DFT results

Compound  System  Functional  Remark  Energy relative to AbBcA BcAaB stacking [meV per unit cell]  Interlayer spacing between the facing atomic planes [Å]
a bilayer of α-In2Se3-type Al2Se3 (fourfold side up) on α-In2Se3-type Al2Se3 (fourfold side down) midway between AbBcA BcAaB and AbBcA CaBbC stacking  sites lettered from the bottom, anions in capitals  LDA  not checked against measurements  18.79  3.266
bilayer of α-In2Se3-type Al2Te3 (fourfold side up) on α-In2Se3-type Al2Te3 (fourfold side down) midway between AbBcA BcAaB and AbBcA CaBbC stacking  stacking listed bottom to top, anions in uppercase  LDA  not checked against measurements  31.65  3.407